DFT results

Formula  Case  Functional  Net number of unpaired spins (1.1 Å apart)  Net number of unpaired spins (1.2 Å apart)  Net number of unpaired spins (1.3 Å apart)  Net number of unpaired spins (1.4 Å apart)  Net number of unpaired spins (1.5 Å apart)  Net number of unpaired spins (1.6 Å apart)
isolated neutral Hf–Ir atom pair  lowest electronic state found, spin-unrestricted  scalar-relativistic r²SCAN  1  1  1  1  1  1